Simulation summary

At the r²SCAN level, intermetallic Ca5Cu2Cd (No. 140) shows a density of states at the Fermi level of 0.65 per eV per atom.

According to r²SCAN, barium chromium niobium sulfide (Ba2CrNbS6) (No. 12) has an EFG V_zz (Cr) of -0.48 ×10²¹ V/m², a η of the EFG at Cr of 0.85, a magnitude of e²qQ/h at the Cr site of 1.73 MHz and a highest ν_NQR(Cr) of 0.963 MHz.